r2SCAN+rVV10 predicts that the reaction N-[C3H7Cl2Si]* + MoO2Cl2 → N-MoOCl2(O[C3H7Cl2Si])* at a full inhibitor layer of trichloro(propyl)silane (bound by Si(nPr)Cl3 + H* → SiC3H7Cl2* + HCl; 2.6 per nm²), less one molecule per cell, on a-Si$_{3}$N$_{4}$ surface bearing 4.3 NH$_{2}$ groups and 4.3 NH groups per nm² (1.16 nm² of surface per supercell) (remark: not checked against measurements; an unconfirmed saddle; its edge-sharing tetrahedra may be unusually reactive; one patch of a glass that a learned potential made; the slab has a lower form) has a saddle-point energy relative to the isolated reactants of 1.32 eV and an activation energy from the adsorbed state of 1.94 eV.
r2SCAN+rVV10 gives the reaction [C6H4N3]* + Mo(CO)6 → [C6H4N3]Mo(CO)5* + CO at a full inhibitor layer of benzotriazole (bound by benzotriazole + OH* → C6H4N3* + H2O; 3.6 per nm²), less one molecule per cell, on a-Al$_{2}$O$_{3}$ slab with 7.2 surface OH per nm² (1.11 nm² of surface per supercell) (remark: not checked against measurements; an unconfirmed saddle; one patch of a glass that a learned potential made; the slab has a lower form) a saddle-point energy relative to the isolated reactants of 0.69 eV and an activation energy from the adsorbed state of 1.52 eV.
rev-vdW-DF2//r2SCAN+rVV10 predicts that the reaction [C4H9O3P]H* + Ru(EtCp)2 → [C4H9O3P]Ru(EtCp)* + EtCpH (Ru(EtCp)2 = bis(ethylcyclopentadienyl)ruthenium) at a full inhibitor layer of butylphosphonic acid (bound by BuPO3H2 → PC4H10O3* + ½ H2; 5.9 per nm²) on bare Mo(110) (1.54 nm² cell) (remark: not checked against measurements; a structure isn't fully relaxed; from a constrained structure, not a true saddle) has a saddle-point energy relative to the isolated reactants of 7.81 eV and an activation energy from the adsorbed state of 8.26 eV.
rev-vdW-DF2//r2SCAN+rVV10 gives the reaction O-H* + Ru(PhEt)(Et-chd) → O-Ru(PhEt)(Et-chd·H)* (Ru(PhEt)(Et-chd) = (1-ethyl-1,4-cyclohexadiene)(ethylbenzene)ruthenium) at a full inhibitor layer of (dimethylamino)trimethylsilane (bound by SiMe3(NMe2) + H* → SiC3H9* + C2H7N; 2.8 per nm²) on a-SiO$_{2}$ slab with 4.1 surface OH per nm² (1.45 nm² of surface per supercell) (remark: not checked against measurements; a higher saddle may lie on the way; a spectator ligand has slipped on or left its metal; an unconfirmed saddle; one patch of a glass that a learned potential made; the slab has a lower form) a saddle-point energy relative to the isolated reactants of 3.26 eV and a ΔE$_{TS}$, inhibited minus uninhibited surface, each at its best site of 3.90 eV.
r2SCAN+rVV10 predicts that the reaction HfCl4 → HfCl3* + Cl* at a full inhibitor layer of CF3COOH (bound by CF3COOH → C2O2F3* + ½ H2; 6.3 per nm²), less one molecule per cell, on bare Ru(0001) surface (1.57 nm² of surface per supercell) (remark: not checked against measurements; from a constrained structure, not a true saddle; includes a rearrangement of the surface; the inhibitors move aside, over an unknown barrier; the top may be a constrained point on the way into the layer) has a saddle-point energy relative to the isolated reactants of 0.22 eV and a ΔE$_{TS}$, inhibited minus uninhibited surface, each at its best site of 3.04 eV.
r2SCAN+rVV10 predicts that the reaction Hf(NMe2)4 → HfC8H24N4(H)* (in which the surface's O-H bond parts, with what it took from the surface in brackets; Hf(NMe2)4 = tetrakis(dimethylamido)hafnium) at a full inhibitor layer of hexanethiol (bound by HexSH + OH* → C6H13S* + H2O; 4.2 per nm²) on a-HfO$_{2}$ slab with 6.7 surface OH per nm² (1.19 nm² of surface per supercell) (remark: not checked against measurements; one patch of a glass that a learned potential made) has a saddle-point energy relative to the isolated reactants of 0.99 eV, an activation energy from the adsorbed state of 1.73 eV and a ΔE$_{TS}$, inhibited minus uninhibited surface, each at its best site of 3.44 eV.
ωB97M-V//r2SCAN+rVV10 gives the reaction O-H* + HfCl4 → O-HfCl3* + HCl at a full inhibitor layer of (dimethylamino)trimethylsilane (bound by SiMe3(NMe2) + H* → SiC3H9* + C2H7N; 3.4 per nm²) on a-InGaZnO$_{4}$ slab with 6.9 surface OH per nm² (1.16 nm² of surface per supercell) (remark: not checked against measurements; from a constrained structure, not a true saddle; one patch of a glass that a learned potential made; the slab has a lower form; the true top may be higher) a saddle-point energy relative to the isolated reactants of 1.20 eV, an activation energy from the adsorbed state of 1.63 eV and a ΔE$_{TS}$, inhibited minus uninhibited surface, each at its best site of 2.97 eV.
rev-vdW-DF2//r2SCAN+rVV10 gives the reaction [Cl]* + Hf(NMe2)4 → NMe2* + [Cl]Hf(NMe2)3 (Hf(NMe2)4 = tetrakis(dimethylamido)hafnium) at a full inhibitor layer of chlorotrimethylsilane (bound by SiMe3Cl → SiC3H9* + Cl*; 2.0 per nm²) on bare W(110) (1.48 nm² cell) (remark: not checked against measurements; from a constrained structure, not a true saddle) a saddle-point energy relative to the isolated reactants of 0.60 eV and an activation energy from the adsorbed state of 1.43 eV.